Simulation summary

* amorphous Al2O3 on monolayer MoS2, S atom (bonded to 1 O at 1.53 Å and 3 Mo at 2.37 to 2.39 Å; 1.5 Å from the defect's centre; 1.3 Å into the monolayer MoS2 from the interface) at an O dangling bond (backed by one Al) (charge +1; 0.2 Å into the amorphous Al2O3 from the interface) in a stack: HSE06 on HSE06+D3(BJ) geometries (remark: one small model of the interface; atoms move off their sites) q_IAO(S) in the ground state 0.62 e